Computed values

MgAs2O6 [P-31m], -2.4% uniaxial strain along [11-20], other dimensions held
functional: DD-r2SCANH
theoretical VBM–CBM gap: 7.48 eV